HSE06+D3(BJ) run on V3Se4Te2 in No. 156, FM state finished: net magnetic moment μ = 0.36 μ_B/atom